At the r²SCAN level, a Ge dangling bond (backed by two O and one Ge) with added F near the interface of GeO2 on Ge(001) (model 2) (a-GeO2 side of interface 1, d = 1.2 Å) (remark: one site in one model; the site was built around H, so may be tight; a lower structure may be missing; not checked against measurements) shows a passivation energy relative to F2 molecules (negative if exothermic) with the Fermi level at Ge midgap of -4.09 eV and a reaction energy for passivation by HF with release of 1/2 H2 (EF at Ge mid-gap, negative = exothermic) of -1.27 eV.
At the HISS level, an O vacancy with added F near the interface of orthorhombic Hf0.5Zr0.5O2(100) on amorphous SiO2 (0.3 Å into the orthorhombic Hf0.5Zr0.5O2 from interface 1) (remark: one site in one model; not checked against measurements) shows a passivation reaction energy (negative if exothermic) exchanging atoms with F2 molecules (Fermi level at mid-gap of orthorhombic Hf0.5Zr0.5O2) of -4.38 eV and a passivation reaction energy (negative if exothermic) from HF, releasing 1/2 H2 (Fermi level at mid-gap of orthorhombic Hf0.5Zr0.5O2) of -1.34 eV.
At the HSE06 level, oxygen-vacancy–fluorine complex near the interface of an amorphous Al2O3 film on amorphous InGaZn4O7 (a-InGaZn4O7 side of interface 1, d = 2.2 Å) (remark: one site in one model; a lower structure may be missing; not checked against measurements) shows a passivation energy with respect to molecular F2 for EF at midgap of amorphous InGaZn4O7 (exothermic < 0) of -4.28 eV and a defect passivation energy using HF precursor, 1/2 H2 released, mid-gap Fermi level of amorphous InGaZn4O7 (negative = energy released) of -1.38 eV.
At the HSE06 level, a Si dangling bond (backed by two Si and one O) with added F near the interface of La-doped HfO2/SiO2 on Si(001) (0.5 Å beneath the top (001) surface of Si in contact with SiO2, interface 1) (remark: one site in one model; the site was built around H, so may be tight; a lower structure may be missing; not checked against measurements) shows a passivation energy relative to F2 molecules (negative if exothermic) with the Fermi level at Si midgap of -5.39 eV and a reaction energy for passivation by HF with release of 1/2 H2 (EF at Si mid-gap, negative = exothermic) of -2.49 eV.
According to r²SCAN, V_O–2F complex near the interface of a-Al2O3 on a-InGaZnO4 (a-InGaZnO4 side of interface 1, d = 1.5 Å) (remark: one site in one model; a nearby site is lower; a lower state of another sort isn't counted; a lower structure may be missing; not checked against measurements) has a passivation energy with respect to molecular F2 for EF at midgap of amorphous InGaZnO4 (exothermic < 0) of -6.42 eV and a passivation reaction energy (negative if exothermic) from 2 HF, releasing H2, Fermi level at mid-gap of amorphous InGaZnO4 of -0.78 eV.
According to r²SCAN, an O vacancy with added F near the interface of amorphous Al2O3 on bixbyite In2O3(001) (1.2 Å into the amorphous Al2O3 from interface 1) (remark: one site in one model; a lower structure may be missing; not checked against measurements) has a defect passivation energy for atom exchange with F2 molecules at a mid-gap Fermi level in bixbyite-type In2O3 (negative when exothermic) of -4.08 eV and a passivation reaction energy (negative if exothermic) from HF, releasing 1/2 H2 (Fermi level at mid-gap of bixbyite In2O3) of -1.27 eV.
At the HSE06 level, an O vacancy with added F near the interface of Al2O3 on As-terminated In0.5Ga0.5As(001) (1.0 Å into the amorphous Al2O3 from interface 1, the upper As-terminated (001) face of In0.5Ga0.5As against Al2O3) (remark: one site in one model; includes a wider rearrangement of the stack; not checked against measurements) shows an energy of reaction for passivation, with the atomic chemical potential fixed by F2 molecules and EF at the centre of the In0.5Ga0.5As band gap (negative if energy is released) of -3.96 eV and a passivation reaction energy (negative if exothermic) from HF, releasing 1/2 H2 (Fermi level at mid-gap of In0.5Ga0.5As) of -1.06 eV.
At the HSE06 level, a Ga dangling bond (backed by three N) with added F near the interface of SiO2 on the polar faces of Al0.25Ga0.75N (0.6 Å into the Al0.25Ga0.75N from interface 1, the metal face, (0001), of Al0.25Ga0.75N against SiO2) (remark: one site in one model; the site was built around H, so may be tight; a lower structure may be missing; the passivant also bonds to other atoms; not checked against measurements) shows an energy of reaction for passivation, with the atomic chemical potential fixed by F2 molecules and EF at the centre of the Al0.25Ga0.75N band gap (negative if energy is released) of -3.34 eV and a passivation reaction energy (negative if exothermic) from HF, releasing 1/2 H2 (Fermi level at mid-gap of Al0.25Ga0.75N) of -0.44 eV.
At the r²SCAN level, V_O–2F complex near the interface of a-HfO2 on a-In2O3 (a-In2O3 side of interface 1, d = 6.5 Å) (remark: one site in one model; a lower structure may be missing; not checked against measurements) shows a passivation energy with respect to molecular F2 for EF at midgap of amorphous In2O3 (exothermic < 0) of -6.17 eV and a passivation reaction energy (negative if exothermic) from 2 HF, releasing H2, Fermi level at mid-gap of amorphous In2O3 of -0.54 eV.
At the r²SCAN level, aluminum on gallium's site with extra fluorine near the interface of amorphous SiO2 on amorphous InGaZnO4, model 2 (a-InGaZnO4 side of interface 1, d = 6.4 Å) (remark: one site in one model; the passivant doesn't stay bonded at the defect; not checked against measurements) shows a passivation energy with respect to molecular F2 for EF at midgap of amorphous InGaZnO4 (exothermic < 0) of -1.94 eV and a defect passivation energy using HF precursor, 1/2 H2 released, mid-gap Fermi level of amorphous InGaZnO4 (negative = energy released) of 0.88 eV.
According to HSE06, oxygen-vacancy–fluorine complex near the interface of an amorphous HfO2 film on amorphous InGa3Zn2O8 (a-InGa3Zn2O8 side of interface 1, d = 6.3 Å) (remark: one site in one model; a nearby site is lower; a lower state of another sort isn't counted; a lower structure may be missing; includes a wider rearrangement of the stack; not checked against measurements) has a passivation energy with respect to molecular F2 for EF at midgap of amorphous InGa3Zn2O8 (exothermic < 0) of -4.38 eV and a defect passivation energy using HF precursor, 1/2 H2 released, mid-gap Fermi level of amorphous InGa3Zn2O8 (negative = energy released) of -1.48 eV.
At the r²SCAN level, an extra F atom at the dangling bond of a C atom bound to three Si atoms near the interface in model 3 of SiO2 on the (0001) and (000-1) faces of 4H-SiC (depth 0.9 Å in the 4H-SiC, SiO2 on C-face (000-1), interface 2) (remark: one site in one model; the site was built around H, so may be tight; a lower structure may be missing; not checked against measurements) shows a passivation reaction energy referenced to F2 molecules, with the Fermi level at midgap of 4H-SiC (negative = exothermic) of -3.08 eV and a passivation reaction energy (negative if exothermic) from HF, releasing 1/2 H2 (Fermi level at mid-gap of 4H-SiC) of -0.27 eV.
At the r²SCAN level, V_O–2F complex near the interface of a-HfO2 on a-InGaZn4O7 (a-InGaZn4O7 side of interface 1, d = 6.7 Å) (remark: one site in one model; a lower structure may be missing; a nearby site is lower; a lower state of another sort isn't counted; not checked against measurements) shows a passivation energy with respect to molecular F2 for EF at midgap of amorphous InGaZn4O7 (exothermic < 0) of -5.18 eV and a passivation reaction energy (negative if exothermic) from 2 HF, releasing H2, Fermi level at mid-gap of amorphous InGaZn4O7 of 0.46 eV.
According to r2SCAN+rVV10, a Se vacancy with added F near the interface of amorphous HfO2 on monolayer WSe2 (1.6 Å inside the WSe2 monolayer, measured from interface 1) (remark: one site in one model; includes a wider rearrangement of the stack; its depth differs with its charge; not checked against measurements) has a passivation reaction energy (negative if exothermic) exchanging atoms with F2 molecules (Fermi level at mid-gap of monolayer WSe2) of -4.70 eV and a passivation reaction energy (negative if exothermic) from HF, releasing 1/2 H2 (Fermi level at mid-gap of monolayer WSe2) of -1.89 eV.
At the r²SCAN level, a Si dangling bond (backed by three Si, a model of the Pb1 centre) with added F near the interface of SiO2 layer on Si(001) (in the silicon, 0.7 Å away from interface 2) (remark: one site in one model; the site was built around H, so may be tight; a lower structure may be missing; not checked against measurements) shows a passivation energy relative to F2 molecules (negative if exothermic) with the Fermi level at Si midgap of -4.91 eV and a reaction energy for passivation by HF with release of 1/2 H2 (EF at Si mid-gap, negative = exothermic) of -2.09 eV.
According to HSE06, an O vacancy with added F near the interface of amorphous HfO2 on amorphous In3GaZn2O8 (2.9 Å into the amorphous In3GaZn2O8 from interface 1) (remark: one site in one model; includes a wider rearrangement of the stack; a lower structure may be missing; not checked against measurements) has a passivation energy with respect to molecular F2 for EF at midgap of amorphous In3GaZn2O8 (exothermic < 0) of -2.80 eV and a defect passivation energy using HF precursor, 1/2 H2 released, mid-gap Fermi level of amorphous In3GaZn2O8 (negative = energy released) of 0.10 eV.
At the HSE06 level, a Si dangling bond (backed by three Si, a centre of the Pb family) with added F near the interface of Si0.75Ge0.25(110)/SiO2 interface with Si0.75Ge0.25 pseudomorphically strained to Si (0.8 Å from interface 2 on the Si0.75Ge0.25 side) (remark: one site in one model; the site was built around H, so may be tight; a lower structure may be missing; not checked against measurements) shows an energy of reaction for passivation, with the atomic chemical potential fixed by F2 molecules and EF at the centre of the Si0.75Ge0.25 band gap (negative if energy is released) of -4.57 eV and a passivation reaction energy (negative if exothermic) from HF, releasing 1/2 H2 (Fermi level at mid-gap of Si0.75Ge0.25) of -1.66 eV.
At the HISS level, an N vacancy with added F near the interface of SiO2 on the polar faces of GaN (1.3 Å into the GaN from interface 1, the Ga face, (0001), of GaN against SiO2) (remark: one site in one model; the defect moves or rebonds away from this site; includes a wider rearrangement of the stack; its rebonding leaves an atom further out short of a bond; its depth differs with its charge; not checked against measurements) shows an energy of reaction for passivation, with the atomic chemical potential fixed by F2 molecules and EF at the centre of the GaN band gap (negative if energy is released) of -3.49 eV and a passivation reaction energy (negative if exothermic) from HF, releasing 1/2 H2 (Fermi level at mid-gap of GaN) of -0.45 eV.
At the HSE06 level, a Si dangling bond (backed by two Ge and one O) with added F near the interface of HfO2/SiO2 on Si0.75Ge0.25(001) strained to Si (d = 0.4 Å from interface 4 into Si0.75Ge0.25, lower Si0.75Ge0.25(001)/SiO2 interface) (remark: one site in one model; the site was built around H, so may be tight; a lower structure may be missing; not checked against measurements) shows an energy of reaction for passivation, with the atomic chemical potential fixed by F2 molecules and EF at the centre of the Si0.75Ge0.25 band gap (negative if energy is released) of -5.45 eV and a passivation reaction energy (negative if exothermic) from HF, releasing 1/2 H2 (Fermi level at mid-gap of Si0.75Ge0.25) of -2.55 eV.